Computed values

ordered MoS1.5Se0.5 (P3m1), neutral selenium vacancy, supercell size: 24 atoms by PBE+D3(BJ) => mean outward NN displacement Δr around the defect -0.044 Å, largest host-atom relaxation distance 0.056 Å
(101)-oriented Ge2LaMn2 surface (I4/mmm), 7.5 Å thick layer by GGA-PBE => mean density of states in a window of roughly ±0.2 eV centred on EF 0.738 states/eV per atom, spin polarisation near the Fermi level -10.41 %, largest single-site spin moment (m_max) 3.212 Bohr magnetons
C11b Cr2Al (I4/mmm), (110) surface, 8.4 Å film by GGA-PBE (remark: doubtful) => mean distance to the closest neighbouring atom 2.356 Å, separation of the film's two opposite outermost atomic planes 6.699 Å, shortest interatomic distance 2.224 Å
Li3GaAl2O6 (C2/m), (100) surface, 8.7 Å film by LDA (remark: doubtful: it includes the strain energy of another functional's geometry) => surface energy γ 2.46 J m-2
ordered PbS0.25Se0.75 (Pmmm), neutral sulfur antisite on the selenium site (site 1 of 2), pure-element reservoirs, 32-atom supercell by GGA-PBE (remark: doubtful: it includes the strain energy of another functional's geometry) => defect formation enthalpy ΔHf -0.04 eV
BiSbSe2Te, I substituting for Se (next to 1 Bi and 2 Sb) in a sheet, 1 in 8 by HSE03 (remark: doubtful) => total spin magnetic moment of the cell 0.499 Bohr magnetons, largest single-site spin moment (m_max) 0.043 Bohr magnetons
ordered Hf0.5Zr0.5Se2, two-dimensional structure by GGA-PBEsol => cell length a 3.726 Å, cell length b 6.455 Å, mean distance to the closest neighbouring atom 2.658 Å, separation of the outermost nuclei along the surface normal 3.153 Å, mean interatomic distance between selenium and its 3 nearest neighbouring atoms 2.665 Å
ordered Mg0.25Cd0.75O (Pm-3m) by GGA-PBEsol (remark: doubtful: the cell and its end members may not have kept one structure) => energy of mixing ΔE_mix (reference states: CdO and MgO, both in space group Fm-3m) 87.78 meV/atom
AsCuMg (P4/nmm) by GGA-PBEsol => mean density of states in a window of roughly ±0.4 eV centred on EF 0.088 states/eV per atom
Pb2SeSO6 (Pm) by MACE-MPA-0 (machine-learned potential) => highest Gamma-point phonon wavenumber of the calculated cell 862.2 cm^-1, energy of mixing ΔE_mix (reference states: PbSO3 and PbSeO3, both in space group P21/m) 0.787 meV/atom
(0001)-oriented t-Te surface, 8.0 Å thick layer by GGA-PBEsol => surface energy γ 0.74 J m-2
(0001)-oriented α-quartz O2Si surface, 9.1 Å thick layer by LDA => ionisation energy 8.66 eV; vs experiment: O2Si (amorphous): ionisation energy = 9.4 eV
CrGeTe3, two-dimensional structure by HSE => calculated maximum bandgap in the neighbourhood of the Fermi energy 1.009 eV, calculated energy separation between the highest filled and lowest empty states 1.009 eV, largest single-site spin moment (m_max) 3.284 Bohr magnetons
CoPtSi2 (P21) by GGA-PBE => cell length a 4.586 Å, cell length b 4.676 Å, cell parameter along the c axis 4.792 Å, density 10.03 g/cm3, mean distance to the closest neighbouring atom 2.365 Å, interaxial angle β in the conventional cell 91.52 °
(010)-oriented O3Pb2 surface (P21/c), 8.6 Å thick layer by GGA-PBE => CBM depth below vacuum 4.31 eV
orthorhombic Ba2O4Si (Pnma) by PBE+D3(BJ) => calculated maximum bandgap in the neighbourhood of the Fermi energy 4.951 eV, calculated energy separation between the highest filled and lowest empty states 4.951 eV
MoSeTe (P-3m1), two-dimensional structure, 1 ML by HSE06@PBE (remark: doubtful) => CBM depth below vacuum 3.77 eV
PdSSe (P21/c) by GGA-PBEsol => mean density of states in a window of roughly ±0.4 eV centred on EF 0.246 states/eV per atom
2H-Te2W, two-dimensional structure, 3-layer-thick film by GGA-PBEsol => ionisation energy 4.69 eV
ordered Cd0.5Hg0.5S0.5Se0.5 (P3m1) by Stillinger-Weber (force field) => V/N 26.4 A^3/atom
ordered In0.5Al0.25Ga0.25Se0.5Te0.5 (Pm) by PBE+D3(BJ) => V/N 29.5 A^3/atom
InP, (110)-oriented film, ~8 Å thick, outermost P replaced by Bi by GGA-PBEsol => mean distance to the closest neighbouring atom 2.589 Å, separation of the outermost nuclei along the surface normal 7.735 Å, first-neighbor distance from a substitutional site to the film's host atoms 2.808 Å
Ge3Si (R3m), Ga substituting for Ge (next to 1 Ge and 3 Si), 1 in 21 by r²SCAN => cell length a 3.958 Å, cell parameter along the c axis 19.51 Å, mean distance between the dopant and its 4 nearest neighbours 2.412 Å, atomic volume change ΔΩ/Ω0 0.128 %
L10 CoNi (P4/mmm), (110) surface, 6.9 Å film by GGA-PBEsol (remark: doubtful) => spin polarisation near the Fermi level -74.21 %